RPBE ΔSCF on r²SCAN+rVV10 geometries gives a Si atom (in SiH; bonded to H, and to 4 Ni and Si of the surface) of reacted SiH2 (split into SiH (on Ni and Si) and H (on Ni)) on bare, unpassivated NiSi(010) (space group No. 62, Pnma setting, b shortest) (surface coverage 0.89 nm⁻²) (remark: its lab check passed, but had no case like this; the thin slab distorts; the surface is metastable, as it has a lower form; other products may be lower) a core-level Si 2p3/2 binding energy (from the Fermi level, calibrated to one measured line) of 99.81 eV and a core-level Si 2p3/2 binding-energy shift (relative to the substrate's own line) of 0.13 eV. LAK on r²SCAN geometries predicts that an O atom (neighbours Ga at 1.86 Å (which has 3 O), Zn at 1.95 Å (4 O), In at 2.16 Å (5 O); 2.8 Å from the defect) at an O vacancy holding two H (charge 0; as two H on metals; the missing O was bonded to 2 In, 1 Ga and 1 Zn; nearest metals Zn at 2.0 Å, Ga at 2.4 Å, In at 2.5 Å, In at 2.5 Å and Ga at 3.3 Å) in low-density non-crystalline InGaZnO4 (mass density 4.75 g/cm³) (remark: such values missed their lab check; a learned potential made the glass; the sign means little, as η is near 1) has a quadrupole coupling C_Q of ¹⁷O of -2.35 MHz and a field-gradient asymmetry η of 0.95. binary-encounter-Bethe (BEB) theory on Hartree-Fock orbitals with an ωB97M-V threshold gives gaseous Fe(CO)5 (name: pentacarbonyliron) (remark: not checked against measurements; its ionization threshold is unsure; Hartree-Fock's electronic state may differ from DFT's) a peak total electron-impact ionization cross section of 15.4 Å² and an electron energy at the peak of the ionization cross section of 105 eV. PBEsol at r²SCAN's lattice predicts that a chlorine substitutional on oxygen complexed with a carbon substitutional on aluminum in sapphire (alumina) (charge +2, C1 symmetry, local vibrational mode: the 2nd highest of 3) (remark: its lab check passed, but had no case like this) has a harmonic wavenumber of 1430 cm-1. r²SCAN predicts that an In atom (bonded to 5 O; 3.26 Å from the defect) at an O vacancy holding two H (charge 0; as two H on metals; the missing O was bonded to 3 In; nearest metals In at 1.9 Å, In at 2.2 Å, In at 2.3 Å, Zn at 2.9 Å and Zn at 3.2 Å) in In-Ga-Zn oxide (amorphous, 4:2:3 metal atomic ratio) (remark: not checked against measurements; a learned potential made the glass; with the core hole its sign may differ) has an initial-state In 1s binding-energy shift (relative to its element's mean in the defect-free film) of 0.16 eV and an initial-state In 1s binding-energy shift (relative to the same atom without the defect) of -0.02 eV. RPBE//r²SCAN+rVV10 gives the reaction O-H* + O-TiCl3* → (O)2TiCl2* + HCl (later ligand exchange; following O-H* + TiCl4 → O-TiCl3* + HCl; the grafted Ti is bonded to one O and one OH of the surface) on hydroxylated anatase TiO2(001) surface with a terminal OH density of 4.7 nm⁻² (1.28 nm² surface cell) (remark: not checked against measurements) a reaction energy (to the separated products) of -0.58 eV, a reaction energy (to the adsorbed products, before desorption) of -0.50 eV and a desorption energy of the gaseous product of -0.08 eV. scalar-relativistic r²SCAN gives a free pair of neutral silver and iridium atoms (lowest-energy electronic solution found, interaction potential in units of the bare nucleus–nucleus Coulomb energy) (remark: not checked against measurements; lacks spin-orbit coupling, which matters here) a screening function (1.1 Å apart) of 0.00355, a screening function (1.2 Å apart) of 0.00248, a screening function (1.3 Å apart) of 0.00172, a screening function (1.4 Å apart) of 0.00118, a screening function (1.5 Å apart) of 0.000799 and a screening function (1.6 Å apart) of 0.000532. r²SCAN ΔSCF on r²SCAN+rVV10 geometries predicts that a Zn atom (bonded to 2 C, and to 4 Mo of the surface) of intact adsorbed ZnEt2 on bare Mo(110) surface (surface coverage 0.89 nm⁻²) (remark: its lab check passed, but had no case like this; its calibration, in a metal, may not carry over; at best metastable, as a reacted form is lower) has a core-level Zn 2p3/2 binding energy (from the Fermi level, calibrated to one measured line) of 1021.17 eV. ωB97X-D3(BJ) predicts that the addition reaction MoOCl4 + BCl3 → Mo(BCl2O)Cl5 in the gas phase has a reaction entropy at 298 K and 1 bar of -149.1 J/(mol K) and a zero-point contribution to the reaction enthalpy of 3.5 kJ/mol. HSE06+rVV10 on r²SCAN+rVV10 geometries gives single Mo adatom on a free-standing pristine 1H-WS2 monolayer (remark: not checked against measurements; assumes that the spin changes freely) a barrier to pass through the sheet from where it lands of 2.86 eV. G0W0 from r²SCAN + r²SCAN relaxation energies gives a bismuth substitutional on hafnium in ordered Hf0.5Zr0.5O2 (#65) (remark: spin-orbit coupling matters here, and is left out; the host's gap may be too narrow; not converged with the cell's size; not checked against measurements) a transition level above valence band (+1/-1) of 1.92 eV. r²SCAN+rVV10 gives the removal of one surface atom as MgBr2(g) on initially bare MgO(100) with 0.7 O per nm² removed and 2 Br put in place of each (1.41 nm² surface cell) (remark: not checked against measurements; an upper bound) a removal energy (at the easiest site found, with any ligands taken from the surface) of 5.78 eV. r²SCAN gives Sc on Zn's site at the I1 stacking fault on (0001) in ZnO (P63mc) (charge +1) (remark: not checked against measurements) a segregation energy (on the site nearest the fault plane, negative if bound, from the side of the polar fault on which the guest's energy is lower) of 0.018 eV and a segregation energy (on the lowest site near the fault, negative if bound, from the side of the polar fault on which the guest's energy is lower) of 0.002 eV. r²SCAN+rVV10 predicts that wurtzite AlN with Be on 8.33% of the cation sites and Zr on 8.33% of the cation sites (stress-free, one quasi-random Al40Be4Zr4N48 cell) has an effective coordination number of N of 3.9 and a mean bond length of N of 1.898 Å. r²SCAN predicts that a Ga atom (neighbours O at 1.84, 1.90 and 1.94 Å; nearest metal Zn at 2.76 Å; 1.66 Å from the defect) with the most spin in its sphere at an O vacancy (charge +1; the missing O was bonded to 1 Ga and 3 Zn; nearest metals Ga at 1.7 Å, Zn at 1.7 Å, Zn at 2.2 Å, Zn at 2.6 Å and Zn at 2.9 Å) in In-Ga-Zn oxide (amorphous, 1:1:4 metal atomic ratio) (remark: not checked against measurements; a learned potential made the glass; this method's Ga and In couplings were 30 to 70% too small in two measured radicals; the isotropic part lacks core polarization; this form is never the stable one in HSE06) has an isotropic ⁶⁹Ga hyperfine coupling of 2328 MHz, a principal ⁶⁹Ga hyperfine value (smallest in size) of 2251 MHz, a principal ⁶⁹Ga hyperfine value (middle in size) of 2253 MHz and a principal ⁶⁹Ga hyperfine value (largest in size) of 2481 MHz. LAK gives La2Ni3 (Cmce) (r2SCAN structure, axes a < c < b) a mean Fermi velocity of 2.85 ×10⁵ m/s. PBEsol on HSE06 geometries gives copper at an interstitial site complexed with a nitrogen substitutional on oxygen in alpha-quartz silica (charge -1, spin 1/2, about C1 symmetry, nucleus: Cu with 1 N at 1.90 Å, 1 Si at 2.31 Å and 1 O at 2.36 Å, part of the defect and with the most spin) (remark: transition-metal guests' couplings missed their lab check; this charge is never the stable one) an isotropic ⁶³Cu hyperfine coupling a of 2365 MHz and an axial ⁶³Cu hyperfine coupling b (A∥ = a + 2b) of 42.4 MHz. PW6B95-D3(BJ)//ωB97X-D3(BJ) predicts that the gas-phase abstraction Ni(EtCp)2 + H → Ni(cyclo[C(CH2CH2)CHCHCHCH])(EtCp) + H2 (remark: the same calculation in ωB97M-V missed its lab check on activation energies; spin-contaminated; part of the path wasn't followed, so the barrier may be higher) has an activation enthalpy at 298 K (from separated reactants, doublet path) of 30.8 kJ/mol. RPBE gives Cl substituting for Ni at the Σ5 (210)[001] symmetric tilt grain boundary in fluorite NiSi2 (1.30 nm² per solute atom) (remark: not checked against measurements; the solute relaxes over 1 Å off that site) a segregation energy from a substitutional site in bulk NiSi2 (negative if bound) (most stable site) of -3.15 eV. PBE0-D3(BJ)/SMD//B3LYP-D4 gives the Si–C cleavage reaction of Si(OH)3-CH2SiH3 (a cluster modeling SiC or SiCO) with HF in water (no further explicit waters, etchant at 1 mol/L, associative path) (remark: this method missed its lab check) a Gibbs energy barrier at 25 °C (largest rise from the reactants or any minimum reached first) of 151.3 kJ/mol and a log10 of the Eyring rate per bond in s⁻¹ (25 °C, 1 mol/L of etchant) of -13.7. TASK gives H interstitial near the amorphous HfO2/amorphous InGa3Zn2O8 interface (amorphous InGa3Zn2O8 layer, 0.9 Å away from interface 1, bonded to 1 oxygen atom(s) when the charge is +1 and 1 when it is -1) (remark: one site in one model; a metastable level in HSE06; the glass itself may hold the carrier; includes a wider rearrangement of the stack; the H stays a proton, with its electrons on the stack's own atoms; the same calculation in HSE06 missed its lab check) a transition level above valence band of amorphous InGa3Zn2O8 (0/-1) of 2.06 eV. ωB97M-V//ωB97X-D3(BJ) predicts that the gas-phase dissociation NbOF2⁻ → NbOF + F⁻ (remark: not checked against measurements) has a dissociation energy at 0 K of 4.62 eV. r²SCAN-D4/SMD//B3LYP-D4 with 12 explicit outer waters gives [Fe(NH3)4(H2O)2]³⁺(aq) + NH3(aq) ⇌ [Fe(NH3)5(H2O)]³⁺(aq) + H2O (remark: the same calculation in ωB97M-V/SMD missed its lab check; the method's mean absolute error on like measurements is 1.9 log units) a log10 of the binding constant at 25 °C of 3.8. r²SCAN on r²SCAN+rVV10 geometries predicts that an isolated slab with 6 metal-atom layers built from bulk P42/nmc Hf0.5Zr0.5O2 in the (101) orientation (indexed on a 3.6 × 3.6 × 5.2 Å cell, Hf and Zr in alternate planes, bare, doped with 1 Ti for Hf per 45 Å² cell, dopants in the outermost cation layer) (remark: not checked against measurements; the doped film is only metastable) has a solution energy (taking up rutile TiO2 and giving off monoclinic HfO2) of 0.093 eV per Ti and a change on doping in the vacuum-level step (face near the dopants minus far face) of -0.20 eV. rev-vdW-DF2//r²SCAN+rVV10 gives AlCl3 adsorbed on Ge(100)-(2×1), with one H on each dimer atom (coverage 0.78 per nm², intact) (remark: not checked against measurements) an adsorption energy (against half a free Al2Cl6 molecule) of -0.16 eV. r²SCAN predicts that an O atom (neighbours Ga at 1.89 Å (which has 4 O), Ga at 1.91 Å (4 O), Zn at 2.11 Å (4 O), Zn at 2.20 Å (4 O)) in amorphous Ga-Zn mixed oxide with a molar Ga-to-Zn ratio of 2:1 (quenched structure 2, no defects) (remark: not checked against measurements; a learned potential made the glass) has an initial-state O 1s binding-energy shift (relative to its element's mean in the defect-free film) of 0.70 eV. r²SCAN-D4//ωB97X-D3(BJ) gives the gas-phase dissociative ionization e⁻ + SiF2Cl → SiF2⁺ + Cl + 2 e⁻ (remark: not checked against measurements) a thermochemical threshold energy at 0 K of 13.43 eV. RPBE on rescaled r²SCAN geometries gives a freestanding 0.23 nm (110) film of molybdenum disilicide (#139) (1 monolayer, 300 K, transport along [1-1-1]) (remark: not checked against measurements) a ballistic conductance per width of 5.28 G₀/nm, a ballistic conductance per cross-sectional area of 1.79 ×10¹⁵ S/m², a ratio to the bulk's ballistic conductance per area of 12.3, a ratio to the bulk's conductivity (at the same constant relaxation time) of 16.5 and a share of the ballistic conductance in the majority spin channel of 44 %. LAK on r²SCAN geometries gives an O atom (bonded to 4 In; 3.18 Å from the defect) at an O vacancy holding one H (charge -1; as H on metal; the missing O was bonded to 3 In and 1 Zn; nearest metals Zn at 1.7 Å, In at 2.1 Å, In at 2.4 Å, In at 2.5 Å and In at 3.5 Å) in In-Ga-Zn oxide (amorphous, 3:1:2 metal atomic ratio) (remark: such values missed their lab check; a learned potential made the glass; it may ionize in a larger cell; metals trap two of the electrons, and in HSE06 such forms are almost never as stable as charge +1) a quadrupole coupling C_Q of ¹⁷O of 1.81 MHz. rev-vdW-DF2 gives decomposition of adsorbed Rh(CH2CHCH2)(CH2CHCH) to adsorbed Rh(CH2CHCH2) and adsorbed CH2CHCH on Al/Rh-terminated RhAl(110) (remark: this method missed its lab check; no saddle, as the path falls straight to the products) an energy of the proposed path's top above the adsorbed reactant of 1.14 eV. detailed balance with unit sticking on r²SCAN+rVV10//rev-vdW-DF2 predicts that Cu(P(CH3)3)(acac) adsorbed on Cu(111) (acac: acetylacetonate) (remark: the same calculation in rev-vdW-DF2 missed its lab check on binding energies) has a log10 of the desorption rate constant in s⁻¹ (200 °C) of -6.2, a log10 of the desorption rate constant in s⁻¹ (300 °C) of -2.0 and a log10 of the desorption rate constant in s⁻¹ (400 °C) of 1.0. PBEsol ΔSCF on HSE06 geometries predicts that an N atom (bonded to 4 Ga at 1.90 to 2.01 Å; 5.2 Å from the defect's centre; 0.7 Å into the GaN from the interface at the N face (000-1) of GaN) at an N vacancy (charge -1; 5.9 Å into the GaN from the interface at the N face (000-1) of GaN) in a stack of SiO2 on the polar faces of GaN (remark: atoms' shifts narrowly missed their lab check; one small model of the interface) has a core-level N 1s binding-energy shift (relative to the same atom without the defect) of -0.32 eV, an initial-state part of the N 1s shift (relative to the same atom without the defect) of -0.31 eV and a final-state (screening) part of the N 1s shift (relative to the same atom without the defect) of -0.01 eV.